We ran ωB97X-D3(BJ) on the activated complex in the gas-phase protolytic reaction between B(CH3)3 and HBr that yields BBr(CH3)2 and CH4 (singlet path) and found that its breaking B–C bond length is 1.72 angstrom, its B-C Mayer bond order (breaking bond) is 0.82, its breaking H–Br bond length is 1.68 angstrom, its H-Br Mayer bond order (breaking bond) is 0.48, its B-Br distance (forming bond) is 2.42 angstrom and its Mayer bond order (MBO) of the B–Br bond being formed is 0.52. We ran ωB97X-D3(BJ) on the gas-phase formation of B(CH2CH3)3 and Zn(C2H5)Br from BBr(CH2CH3)2 and Zn(C2H5)2 via ligand exchange and found that its new B–C bond length in the first product is 1.58 angstrom, its Mayer bond order of the new B-C bond in the first product is 1.12, its B Hirshfeld charge (first product) is 0.19 e, its Zn–Br internuclear separation for the new bond in the second-listed product is 2.24 angstrom, its Mayer bond order of the new Zn-Br bond in the second product is 1.04 and its Hirshfeld (stockholder) charge on the second product's Zn atom is 0.48 e.